HfAl2O5 (amorphous), reaction Hf-O + HF → Hf-F + H-O of one molecule with one Hf-O bond, at one 2.29 Å bond picked as typical, with the attacked Hf bonded to 7 O, and the leaving O to 3 Hf at angles of 94° and 103° to the bond by PBE0-D3(BJ) on r2SCAN+rVV10 geometries (remark: a learned potential made the glass; the molecule falls apart with no barrier) => calculated band gap Eg of the simulation cell (Γ point, product) 6.51 eV